DFT results

* reaction of the F⁻ anion with the silicon nitride model compound Si(NH2)3-N(SiH3)2 to break the Si–N bond under aqueous conditions, 1 M etchant, 3 more waters treated explicitly, associative channel: DLPNO-CCSD(T)/CBS//B3LYP-D4 plus ωB97M-V/SMD solvation (remark: this method missed its lab check; the change with temperature is unreliable; ωB97M-V's Si-N barriers are far below those from measured etch rates) log10 of the Eyring rate per bond in s⁻¹ (80 °C, 1 mol/L of etchant) -1.9
* aqueous cleavage of the Si-O bond of Si(CH3)-O at a corner of the cage Si4O6, whose other corners bear H (a cluster model of a low-k organosilicate) by OH⁻, 1 M etchant, 3 more waters treated explicitly, associative channel: LC-ωPBE-D3(BJ)/SMD//B3LYP-D4 (remark: this method missed its lab check; the change with temperature is unreliable) log10 of the Eyring rate per bond in s⁻¹ (80 °C, 1 mol/L of etchant) 2.8
* aqueous cleavage of the Si-O bond of Si(OSiH3)(OH)2-OSiH3 (a cluster model of SiO2) by water (helped by acetic acid), 1 M etchant, 3 more waters treated explicitly, associative channel: ωB97M-V/C-PCM//B3LYP-D4 (remark: this method missed its lab check; the change with temperature is unreliable) log10 of the Eyring rate per bond in s⁻¹ (80 °C, 1 mol/L of etchant) -2.4
* the aqueous cleavage of the Si-C bond of Si(OH)3-CH2NH2 (a cluster model of a low-k film, as made or after a plasma) by F⁻, 3 further explicit waters, etchant at 1 mol/L, associative path: LC-ωPBE-D3(BJ)/SMD//B3LYP-D4 (remark: this method missed its lab check; the change with temperature is unreliable) log10 of the Eyring rate per bond in s⁻¹ (80 °C, 1 mol/L of etchant) -7.5